IrS2 [Pnma] was studied in r2SCAN+rVV10, where its binding energy per atom relative to free atoms equals 5.11 eV/atom. As measured, it has a cohesive energy of 4.77 eV per atom.

tetragonal TiBe₁₂ was studied in r2SCAN meta-GGA, where its binding energy per atom relative to free atoms equals 4.02 eV/atom.

trigonal FeBr₂ [P3̄m1] was studied in r2SCAN meta-GGA, where its binding energy per atom relative to free atoms equals 3.16 eV/atom. In experiments on it, the cohesive energy is 3.09 eV per atom (heats of formation).

Within r2SCAN+rVV10, Cu2MnAl Heusler alloy [Fm-3m] is found to have a binding energy per atom relative to free atoms of 4.09 eV/atom.

Co2FeSi [Fm-3m] was studied in r2SCAN+rVV10, where its binding energy per atom relative to free atoms equals 5.36 eV/atom.

Within r2SCAN+rVV10, orthorhombic Li₄GeS₄ [Pnma] is found to have a binding energy per atom relative to free atoms of 3.75 eV/atom.

Within r2SCAN meta-GGA, monoclinic Ag₃VO₄ [C2/c] is found to have a binding energy per atom relative to free atoms of 4.34 eV/atom.

CdP4 [P21/c] was studied in r2SCAN meta-GGA, where its binding energy per atom relative to free atoms equals 3.06 eV/atom.